Computed values

(0 0 1) Rb2ZnI4 surface [P2_1/m], outermost layer Rb, subsurface I, from the bulk band edges / r²SCAN+rVV10 / ionization potential: 3.57 eV
(0001) rhombohedral K2LiAlF6 surface, outermost layer a half-occupied layer of Li, subsurface KF3, from the bulk band edges / r2SCAN meta-GGA / ionization potential: 6.61 eV
(0001) HgGa4Sb4Te surface [R3m], outermost layer a half-occupied layer of Hg, subsurface Te, from the bulk band edges / r²SCAN+rVV10 / ionization potential: 4.66 eV
Ga2SnO4 [Ama2], (010) surface, ending in half a plane of O over Sn, from the bulk band edges / HSE06 hybrid DFT / ionization potential: 7.56 eV
Sr3Cu3(PO4)4 [C2/c], (10-1) surface, ending in SrO over O, P, O, O, Cu, O, PO, O, O, SrCu, O, O, PO, O, Cu, O, O, P, O, SrO, SrO, O, P, O, O, Cu, O and O, from the bulk band edges / r2SCAN meta-GGA / ionization potential: 4.63 eV
(0 0 1) beta-K2SO4-type Rb2CoCl4 surface, outermost layer Rb, subsurface 2 Cl, from the bulk band edges / HSE06 hybrid DFT / ionization potential: 6.61 eV
(2 1 1) Cu5Sc5O13 surface [P1], outermost layer O, subsurface O and 2 O, from the bulk band edges / HSE06 hybrid DFT / ionization potential: 6.32 eV
(10-11) CaMg3(CO3)4 surface [R32], outermost layer O, subsurface O and Mg, from the bulk band edges / HSE06 hybrid DFT / ionization potential: 8.11 eV